r2SCAN+rVV10//rev-vdW-DF2 gives C2H5 adsorbed on Ru(0001) precovered with 9.8 O per nm² (1.02 nm² cell) (remark: the same calculation in rev-vdW-DF2 missed its lab check on clean surfaces; the layer rearranges into a higher form than its reference, and a lower one may exist) a formation energy (against CH4(g) and H2(g)) of 1.18 eV and a change in adsorption energy from the clean surface (positive if weaker) of 0.46 eV.

rev-vdW-DF2 predicts that CHC(O)CHCC adsorbed on Al/Ru-terminated RuAl(110) (remark: this method missed its lab check) has a formation energy (against CH4(g), H2O(g) and H2(g)) of 6.00 eV.

optB88-vdW//rev-vdW-DF2 predicts that CH3CCHCCH2 adsorbate on NiAl(100), Al-terminated (remark: the same calculation in rev-vdW-DF2 missed its lab check) has a formation energy (against CH4(g) and H2(g)) of 3.60 eV.

HISS predicts that the Cl dopant at the O site of amorphous Ga-Zn-O with cation ratio Ga:Zn = 5:1 (O site, originally CN = 3 with r(O–Ga) = 1.85, 1.85, 1.89 Å, E_C − E_F = 0, w.r.t. ½Cl2 and ½O2) (remark: a learned potential made the glass; not checked against measurements; one site in one model; a lower form of another sort isn't counted) has a formation energy (charge +1) of 4.41 eV.

HISS predicts that nitrogen vacancy near the Si3N4/GaN(1-100) interface (3-coordinate site (bonded to Si) in a-Si3N4, 3.5 Å away from interface 2, electron chemical potential at the GaN VBM, N2 molecules as reservoir) (remark: one site in one model; not checked against measurements) has a formation energy (charge +1) of 1.19 eV and a formation energy (charge 0) of 5.25 eV.

r2SCAN+rVV10//rev-vdW-DF2 predicts that CHCCHCHCO adsorbed on the Pt (111) facet (remark: the same calculation in rev-vdW-DF2 missed its lab check) has a formation energy (against CH4(g), H2O(g) and H2(g)) of 5.97 eV.

HISS gives interstitial H near the interface of SiO2 on the polar faces of GaN (1.8 Å deep in amorphous SiO2, from the Ga-face GaN(0001) interface (no. 1), bonded to 1 O (charge +1) or 1 Si (charge -1), E_F at the GaN valence-band edge, referred to H2 molecules) (remark: one site in one model; includes a wider rearrangement of the stack; the H stays a proton, with its electrons on the stack's own atoms; not checked against measurements) a formation energy (charge 0) of 1.58 eV.

rev-vdW-DF2 predicts that CH2CH2OH adsorbed on Ir(111) precovered with 1.9 (EtCp) per nm² (1.61 nm² cell) (remark: this method missed its lab check on clean surfaces) has a formation energy (against CH4(g), H2O(g) and H2(g)) of 1.37 eV.